1. O-adsorbed Cu(110) (θ = 2.8 O/nm², initially adsorbate-free surface), 0.72 nm² surface cell: RPBE//r2SCAN+rVV10 (remark: a rebuilt layer, which a real surface needn't reach; r2SCAN+rVV10 missed its lab check on level shifts) work function (WF) 4.29 eV, change in work function from the unmodified surface -0.01 eV
2. Mo in Im-3m, free-standing 1.71 nm diameter [110] nanowire, 65 atoms per repeat: PBEsol on rescaled r2SCAN geometries (remark: this method missed its lab check on elements' work functions) WF 4.16 eV